Q: What does r²SCAN give for tetragonal Ru4Sr11O24 [I41/a]?
A: The gap slope with pressure is -2.0 meV/GPa, the calculated gap slope with log volume is 0.21 eV, the calculated least direct gap slope with log volume is 0.12 eV, the log moment slope with log volume is 0.22 and the hydrostatic bulk modulus is 101 GPa.

Task: estimate the r²SCAN result for orthorhombic ZnCa2O3 [Cmc21].
Answer: gap slope with pressure 17.5 meV/GPa, calculated gap slope with log volume -1.74 eV, calculated least direct gap slope with log volume -4.44 eV and hydrostatic bulk modulus 99.6 GPa

Task: estimate the r²SCAN result for triclinic lithium diphosphate [P-1].
Answer: gap slope with pressure 79.0 meV/GPa, calculated gap slope with log volume -4.46 eV, calculated least direct gap slope with log volume -4.39 eV and hydrostatic bulk modulus 56.5 GPa

Task: estimate the r²SCAN result for Be2SnSiP4 [I-4].
Answer: gap slope with pressure -17.4 meV/GPa, calculated gap slope with log volume 1.53 eV, calculated least direct gap slope with log volume 2.12 eV and hydrostatic bulk modulus 88.1 GPa

Task: estimate the r²SCAN+U result for monoclinic FeCrP2O8 [P21/m].
Answer: gap slope with pressure -4.3 meV/GPa, calculated gap slope with log volume 0.33 eV, calculated least direct gap slope with log volume 0.37 eV, log moment slope with log volume 0.05 and hydrostatic bulk modulus 75.8 GPa

Task: estimate the r²SCAN result for orthorhombic HfAlCuS4 [Imma].
Answer: gap slope with pressure -26.5 meV/GPa, calculated gap slope with log volume 2.44 eV, calculated least direct gap slope with log volume 2.44 eV and hydrostatic bulk modulus 92.0 GPa

Task: estimate the r²SCAN+rVV10 result for monoclinic C7H3KN2O6 [C2/c].
Answer: gap slope with pressure -33.1 meV/GPa, calculated gap slope with log volume 0.53 eV, calculated least direct gap slope with log volume 0.52 eV and hydrostatic bulk modulus 16.0 GPa

Q: What does r²SCAN+U give for monoclinic CrLi2F6 [P21/c]?
A: The gap slope with pressure is -13.4 meV/GPa, the calculated gap slope with log volume is 0.77 eV, the calculated least direct gap slope with log volume is 0.77 eV, the log moment slope with log volume is 0.09 and the hydrostatic bulk modulus is 57.3 GPa.

Task: estimate the r²SCAN+rVV10 result for triclinic C14H14BrFO [P1].
Answer: gap slope with pressure -60.2 meV/GPa, calculated gap slope with log volume 0.76 eV, calculated least direct gap slope with log volume 1.08 eV and hydrostatic bulk modulus 12.7 GPa

Q: What does r²SCAN+rVV10 give for orthorhombic InYS3 [Ama2]?
A: The gap slope with pressure is -83.9 meV/GPa, the calculated gap slope with log volume is 1.63 eV, the calculated least direct gap slope with log volume is 1.59 eV and the hydrostatic bulk modulus is 19.4 GPa.

Q: What does r²SCAN give for Sr2Ag(BO3)2 [C2/m]?
A: The gap slope with pressure is 11.8 meV/GPa, the calculated gap slope with log volume is -0.82 eV, the calculated least direct gap slope with log volume is -0.72 eV, the log moment slope with log volume is -0.39 and the hydrostatic bulk modulus is 69.8 GPa.

Q: What does r²SCAN+rVV10 give for monoclinic C12H11NO3S2 [P21]?
A: The gap slope with pressure is -40.4 meV/GPa, the calculated gap slope with log volume is 0.41 eV, the calculated least direct gap slope with log volume is 0.42 eV and the hydrostatic bulk modulus is 10.0 GPa.

Task: estimate the r²SCAN+rVV10 result for monoclinic C12H9N2O5PV [P21/m].
Answer: gap slope with pressure 24.0 meV/GPa, calculated gap slope with log volume -0.56 eV, calculated least direct gap slope with log volume -0.56 eV and hydrostatic bulk modulus 23.6 GPa

Q: What does r²SCAN give for monoclinic ZnCuAg2F6 [P21/c]?
A: The gap slope with pressure is -42.2 meV/GPa, the calculated gap slope with log volume is 3.36 eV, the calculated least direct gap slope with log volume is 2.97 eV, the log moment slope with log volume is 0.10 and the hydrostatic bulk modulus is 79.6 GPa.

Task: estimate the r²SCAN+rVV10 result for C14H6Dy2K2O18 [P-1] (remark: 4f levels left out).
Answer: gap slope with pressure -26.9 meV/GPa, calculated gap slope with log volume 0.93 eV, calculated least direct gap slope with log volume 0.91 eV and hydrostatic bulk modulus 34.4 GPa

Task: estimate the r²SCAN result for GaRuSbO6 [P42nm].
Answer: gap slope with pressure -0.1 meV/GPa, calculated gap slope with log volume 0.01 eV, calculated least direct gap slope with log volume -0.18 eV, log moment slope with log volume 0.18 and hydrostatic bulk modulus 227 GPa

Q: What does r²SCAN+rVV10 give for C10H22 [P-1]?
A: The gap slope with pressure is 191 meV/GPa, the calculated gap slope with log volume is -1.80 eV and the hydrostatic bulk modulus is 9.4 GPa.

Task: estimate the r²SCAN result for monoclinic Co2VNbGe2 [Pm].
Answer: gap slope with pressure 1.7 meV/GPa, calculated gap slope with log volume -0.34 eV, calculated least direct gap slope with log volume -0.31 eV and hydrostatic bulk modulus 193 GPa

Q: What does r²SCAN give for melilite-type ZnBa2Ge2OS6?
A: The gap slope with pressure is 44.8 meV/GPa, the calculated gap slope with log volume is -2.06 eV, the calculated least direct gap slope with log volume is -1.97 eV and the hydrostatic bulk modulus is 45.9 GPa.

Task: estimate the r²SCAN+U result for alluaudite-type NaMn3H2P3O12.
Answer: gap slope with pressure 12.5 meV/GPa, calculated gap slope with log volume -1.21 eV, calculated least direct gap slope with log volume -1.60 eV, log moment slope with log volume 0.03 and hydrostatic bulk modulus 97.2 GPa

Q: What does r²SCAN+rVV10 give for Y2SnS4 [C2/m]?
A: The gap slope with pressure is -85.9 meV/GPa, the calculated gap slope with log volume is 4.39 eV, the calculated least direct gap slope with log volume is 4.68 eV and the hydrostatic bulk modulus is 51.1 GPa.

Task: estimate the r²SCAN result for orthorhombic AlLi3SiO5 [Pna21].
Answer: gap slope with pressure 57.9 meV/GPa, calculated gap slope with log volume -5.21 eV, calculated least direct gap slope with log volume -5.48 eV and hydrostatic bulk modulus 89.9 GPa

Task: estimate the r²SCAN+U result for bartelkeite (PbFeGe3O7(OH)2·H2O).
Answer: gap slope with pressure 12.6 meV/GPa, calculated gap slope with log volume -1.29 eV, calculated least direct gap slope with log volume -1.32 eV, log moment slope with log volume 0.01 and hydrostatic bulk modulus 102 GPa

Task: estimate the r²SCAN+U result for NiZrTeO6 [P-31c].
Answer: gap slope with pressure 26.4 meV/GPa, calculated gap slope with log volume -3.45 eV, calculated least direct gap slope with log volume -3.65 eV, log moment slope with log volume 0.00 and hydrostatic bulk modulus 130 GPa